Calculated properties

r2SCAN+rVV10 gives the reaction Hf(NEtMe)4 → Hf(NEtMe)3* + NEtMe* (opening one of the surface's Si-Si bonds; Hf(NEtMe)4 = tetrakis(ethylmethylamido)hafnium) on H/Si(100)-(2×1) at one H per dimer atom (1.18 nm² supercell) (remark: crowded by its periodic images) a Hf–Si separation at the saddle point for the bond that forms of 3.04 angstrom, a N–Si separation at the saddle point for the bond that forms of 1.88 angstrom, a Hf–N separation at the saddle point for the bond that breaks of 2.50 angstrom, an interatomic Si–Si distance at the TS for a bond that breaks of 2.91 angstrom and a minimum possible magnitude of the transition state's imaginary frequency of 55 cm⁻¹.